formula  system  method  remark  core-level C 1s binding-energy shift (relative to C bonded to H, 2 C and Hf in gaseous HfCp2Cl2) [eV]
(101) face of alpha-cristobalite SiO2 carrying 4.9 hydroxyls per square nanometre as single silanols  C atom (in C10H11HfO; bonded to H, 2 C and Hf; one of 10 alike) of the adsorbed product of the step O-Hf(C5H5)2Cl* + H2O → O-Hf(C5H5)2(OH)* + HCl (earlier: HfCp2Cl2 binds at O-H and loses Cl as HCl), 0.61 nm⁻² coverage  HSE06 ΔSCF on r2SCAN+rVV10 geometries  not checked against measurements; the product may have lower forms  -0.21